Within DFT (PBEsol), the (110) surface of FeCoB (Fmmm) (3.5 Å film) is found to have a mean distance to the closest neighbouring atom of 1.958 angstrom, a film thickness t from the outermost nuclear positions of 2.447 angstrom and a shortest interatomic distance of 1.829 angstrom.
Within DFT (PBEsol), the (11-20) surface of C1 N1 Nb1 Ta1 (R3m, No. 160) (6.3 Å thick film) is found to have a mean distance to the closest neighbouring atom of 2.086 angstrom, a film thickness t from the outermost nuclear positions of 4.757 angstrom and a shortest interatomic distance of 2.024 angstrom.
The (100) surface of PtNiGe (I-4m2) (9.7 Å film) was studied in DFT (PBE), where its mean distance to the closest neighbouring atom equals 2.424 angstrom, its film thickness t from the outermost nuclear positions equals 8.111 angstrom and its shortest interatomic distance equals 2.339 angstrom.
Within DFT (PBEsol), the (001) surface of rock-salt HfN (Fm-3m) (9.0 Å film) is found to have a mean distance to the closest neighbouring atom of 2.188 angstrom, a film thickness t from the outermost nuclear positions of 6.865 angstrom and a shortest interatomic distance of 2.122 angstrom.